Computed values

Crystal & Space group & System & Functional & Result \\
\hline
monoclinic W$_{3}$Se$_{3}$S$_{2}$Te & Cm & - & rev-vdW-DF2 & orientationally averaged effective hole mass (harmonic average) 0.876 m₀; formation energy referenced to the Cm phases of W$_{3}$S$_{5}$Te and W$_{3}$Se$_{5}$Te 5.500 meV/atom \\
Ba2AgZn4Ge3 & P-4m2 & Mg substituting for Ag, 1 in 4 & r2SCAN meta-GGA & a 4.506 Å; c-axis lattice parameter 10.78 Å; ⟨d$_{NN}$⟩ (dopant site, 4-fold coordination) 2.686 Å; relative change in mean atomic volume 0.357 % \\